- indium mononitride in P-6m2, P-6m2 starting geometry: DFT-LDA formation energy 0.19 eV/atom [experiment: InN (P63mc): formation enthalpy = -4.1 kcal/mol (298.15 K)]
- Ca3BaS in Pm-3m: r2SCAN meta-GGA (remark: doubtful: it includes the strain energy of another functional's geometry) formation energy -0.73 eV/atom
- MoReS2Te2 in P-6m2: PET-OMat-S (machine-learned potential) (remark: doubtful: it includes the strain energy of another functional's geometry) formation energy -0.21 eV/atom
- CaMnTe2 in C2/m: MACE-MPA-0 (machine-learned potential) formation energy -0.83 eV/atom